DFT results

At the DD-RSH-CAM level, a Sn dopant on a W site in 2H-tungsten diselenide (P63/mmc, no. 194) shows a nearest-neighbour Sn–Se distance, charge state +1 of 2.64 angstrom, a displacement of Sn from the lattice site in charge state +1 of 0.10 angstrom, a nearest-neighbour Sn–Se distance, charge state 0 of 2.64 angstrom, a displacement of Sn from the lattice site in charge state 0 of 0.06 angstrom, a nearest-neighbour Sn–Se distance, charge state -1 of 2.61 angstrom and a displacement of Sn from the lattice site in charge state -1 of 0.17 angstrom.
According to hybrid DFT (HSE06), a Sn dopant on a Ge site in cristobalite-like germanium diselenide (I-42d, no. 122) has a nearest-neighbour Sn–Se distance, charge state 0 of 2.53 angstrom, a displacement of Sn from the lattice site in charge state 0 of 0.01 angstrom, a nearest-neighbour Sn–Se distance, charge state -2 of 2.69 angstrom and a displacement of Sn from the lattice site in charge state -2 of 0.56 angstrom.